Computed values

Task: estimate the CCSD(T)//ωB97X-D3(BJ) result for the NH<sub>2</sub>⁻ + ZrCl<sub>2</sub>(NH<sub>2</sub>) fragmentation channel in DEA to gaseous ZrCl<sub>2</sub>(NH<sub>2</sub>)<sub>2</sub> (remark: not checked against measurements).
Answer: thermochemical threshold energy at 0 K 3.52 eV

Task: estimate the B2GP-PLYP-D3(BJ)//ωB97X-D3(BJ) result for the gas-phase reaction e + (COF)<sub>2</sub> → CFCFO + O⁺ + 2e (parent molecule: oxalyl fluoride) (remark: this method's mean absolute error is over its lab check's limit; a ground state's spin is unsure).
Answer: thermochemical threshold energy at 0 K 21.35 eV

Q: What does r2SCAN-D4//ωB97X-D3(BJ) give for the gas-phase ion-pair formation e⁻ + GaCl2(OiPr) → GaCl2⁻ + OiPr⁺ (rearranged) + e⁻ (remark: not checked against measurements)?
A: The thermochemical threshold energy at 0 K is 6.26 eV.

Task: estimate the B2GP-PLYP-D3(BJ)//ωB97X-D3(BJ) result for the gas-phase dissociative ionization e⁻ + TiCp(OMe) → Ti(OMe)⁺ + Cp + 2 e⁻ (remark: not checked against measurements).
Answer: thermochemical threshold energy at 0 K 10.71 eV

Task: estimate the ωB97M-V//ωB97X-D3(BJ) result for the gas-phase dissociative electron attachment e⁻ + VCl3(NMe2) → VCl3 + NMe2⁻ (remark: not checked against measurements).
Answer: thermochemical threshold energy at 0 K 2.08 eV

Task: estimate the B2GP-PLYP-D3(BJ)//ωB97X-D3(BJ) result for the gas-phase ion-pair formation e⁻ + SnMe3(OH) → SnMe3⁺ + OH⁻ + e⁻ (remark: not checked against measurements).
Answer: thermochemical threshold energy at 0 K 8.62 eV

Q: What does CCSD(T)//ωB97X-D3(BJ) give for the gas-phase dissociative ionization e⁻ + BiMe2 → BiMe⁺ + CH3 + 2 e⁻ (remark: not checked against measurements)?
A: The thermochemical threshold energy at 0 K is 9.16 eV.

Q: What does PBE0-D3(BJ)//ωB97X-D3(BJ) give for the gas-phase dissociative electron attachment e⁻ + WO2(OH) → WO2⁻ + OH (remark: not checked against measurements)?
A: The thermochemical threshold energy at 0 K is 3.18 eV.

Q: What does PBE0-D3(BJ)//ωB97X-D3(BJ) give for the dissociative (e,2e) ionization of gas-phase Sb(SiH<sub>3</sub>) to SiH<sub>3</sub>⁺ and neutral Sb (remark: not checked against measurements)?
A: The thermochemical threshold energy at 0 K is 10.46 eV.

Task: estimate the PBE0-D3(BJ)//ωB97X-D3(BJ) result for the gas-phase dissociative electron attachment e⁻ + Sn(SMe)4 → Sn(SMe)3 + SMe⁻ (remark: not checked against measurements).
Answer: thermochemical threshold energy at 0 K 1.03 eV

Task: estimate the r2SCAN-D4//ωB97X-D3(BJ) result for the gas-phase dissociative electron attachment e⁻ + Ge(OH)(OtBu) → Ge(OH) + OtBu⁻ (remark: not checked against measurements).
Answer: thermochemical threshold energy at 0 K 2.18 eV

Task: estimate the ωB97M-V//ωB97X-D3(BJ) result for the electron-induced heterolytic cleavage MnO<sub>3</sub>Cl → MnO<sub>2</sub>Cl⁺ + O⁻ in the gas phase (remark: not checked against measurements; unsure, as CCSD(T) disagrees; the double hybrid and the other functionals disagree; spin-contaminated).
Answer: thermochemical threshold energy at 0 K 12.20 eV

Task: estimate the B2GP-PLYP-D3(BJ)//ωB97X-D3(BJ) result for the gas-phase dissociative ionization e⁻ + RuCl3(NH2) → RuCl2(NH2)⁺ + Cl + 2 e⁻ (remark: not checked against measurements; spin-contaminated).
Answer: thermochemical threshold energy at 0 K 11.50 eV

Q: What does r2SCAN-D4//ωB97X-D3(BJ) give for the gas-phase electron-impact dissociative ionization e + Cr(PF<sub>3</sub>)<sub>3</sub> → Cr(PF<sub>3</sub>)<sub>2</sub>⁺ + PF<sub>3</sub> + 2e (remark: not checked against measurements; a ground state's spin is unsure)?
A: The thermochemical threshold energy at 0 K is 7.09 eV.

Q: What does CCSD(T)//ωB97X-D3(BJ) give for the gas-phase dissociative electron attachment e⁻ + SnMe(OMe) → SnMe + OCH3⁻ (remark: not checked against measurements)?
A: The thermochemical threshold energy at 0 K is 1.91 eV.

Q: What does r2SCAN-D4//ωB97X-D3(BJ) give for fragmentation of a free TaO molecule into the Ta⁻ anion and atomic oxygen upon electron capture (remark: not checked against measurements; includes a large, rough spin-orbit shift; an atom's spin-orbit lowering may be too small)?
A: The thermochemical threshold energy at 0 K is 7.93 eV.